Simulation summary

* Cs3AgCu2Cl8 (C2/m): r2SCAN+rVV10 net spin moment 0.00 μ_B/atom
* Mn5NaS8 (P1): r2SCAN net spin moment 0.00 μ_B/atom
* La5Ge6 (Cmmm): r2SCAN net spin moment 0.00 μ_B/atom
* CuLa3O (Cmcm): r2SCAN net spin moment 0.00 μ_B/atom
* AlMn6Ge (P4/mmm): r2SCAN net spin moment 0.39 μ_B/atom
* U2BaS5 (I4/mcm): r2SCAN net spin moment 0.50 μ_B/atom
* alpha-Li2IrO3 (C2/m): MS2 net spin moment 0.00 μ_B/atom
* SrIrGe (P4/nmm): r2SCAN+rVV10 net spin moment 0.00 μ_B/atom
* Rb6Cl5 (C2/m): r2SCAN+rVV10 net spin moment 0.00 μ_B/atom
* CrAs2F (P-1): r2SCAN net spin moment 0.00 μ_B/atom
* CsCl-type CoTi: BEEF-vdW net spin moment 0.45 μ_B/atom
* CrON (C2/m): r2SCAN net spin moment 0.00 μ_B/atom
* Ti3Te4 (C2/m): r2SCAN net spin moment 0.57 μ_B/atom
* Sc4CN (C2/m): r2SCAN net spin moment 0.00 μ_B/atom
* Ba4Pd2In3 (C2/m): r2SCAN net spin moment 0.00 μ_B/atom
* IrLa6Br10 (P-1): r2SCAN+rVV10 net spin moment 0.00 μ_B/atom
* Rb2CuO2Cl4 (I4/mmm): r2SCAN+rVV10 net spin moment 0.00 μ_B/atom
* GaCs9O4 (I4/mcm): r2SCAN+rVV10 net spin moment 0.00 μ_B/atom
* KTlOsCl6 (C2): r2SCAN+rVV10 net spin moment 0.00 μ_B/atom
* FeVSb (P-3m1): r2SCAN net spin moment 0.32 μ_B/atom
* RhBa4 (P2/m): r2SCAN+rVV10 net spin moment 0.02 μ_B/atom
* PaMgNa2Te4 (P2/m): r2SCAN+rVV10 net spin moment 0.00 μ_B/atom
* RuKCl4 (P-1): r2SCAN+rVV10 net spin moment 0.00 μ_B/atom
* AgRh2Sr4 (Cm): r2SCAN net spin moment 0.00 μ_B/atom
* Sr5Ba (C2/m): r2SCAN net spin moment 0.01 μ_B/atom
* Fr2N2Br (C2/m): r2SCAN+rVV10 net spin moment 0.00 μ_B/atom
* Bi2Ca5As (Pnma): r2SCAN+rVV10 net spin moment 0.00 μ_B/atom
* CuLiRbBr4 (P-1): r2SCAN+U+rVV10 net spin moment 0.00 μ_B/atom
* ZnNi4Sr5 (C2/m): r2SCAN net spin moment 0.00 μ_B/atom
* C30H15IN9 (P1): r2SCAN+rVV10 net spin moment 0.00 μ_B/atom
* ZnAgSr6 (I4/mmm): r2SCAN net spin moment 0.00 μ_B/atom
* Al2NaBr8 (C2/m): r2SCAN+rVV10 net spin moment 0.00 μ_B/atom